Computed values

NaZnAsO4 in I-4, tetragonal
functional: HSE06+BSE
remark: doubtful: the result may have an error that comes from the set-up or the analysis
energy of the first bright exciton: 4.319 eV

CaCl2 in R-3m
functional: HSE06+BSE
energy of the first bright exciton: 5.977 eV
RI at 589 nm (incl. excitons): 1.811
expt.: CaCl2 (hydrophilite, Pnnm): refractive index 1.605 (at 589 nm)

MgHfF6 in Fm-3m, cubic
functional: HSE06+BSE
energy of the first bright exciton: 7.176 eV
RI at 589 nm (incl. excitons): 1.451

Ta2O5 in Cmmm, orthorhombic, +3.6% shear strain between [100] and [010]
functional: HSE06+BSE
energy of the first bright exciton: 4.018 eV
RI at 589 nm (incl. excitons): 2.329
expt.: unstrained Ta2O5 (phase not stated): refractive index 2.28 (at 400 nm)

RbNa2SbO4 in I-42m, tetragonal, +3% biaxial strain in the (001) plane
functional: HSE06+BSE
energy of the first bright exciton: 3.203 eV
RI at 589 nm (incl. excitons): 1.833

delafossite CuAlO2 in R-3m, rhombohedral
functional: HSE06+BSE
energy of the first bright exciton: 3.570 eV
RI at 589 nm (incl. excitons): 2.470

SbF3 in Ama2, orthorhombic, at 1.5 GPa
functional: G0W0+BSE
remark: doubtful: the step to a band edge, which was taken from another method's bands, may not hold here
energy of the first bright exciton: 5.990 eV

InMoO4F in C2/m, +3% uniaxial strain along [001], other dimensions held
functional: HSE06+BSE
energy of the first bright exciton: 3.791 eV
RI at 589 nm (incl. excitons): 1.807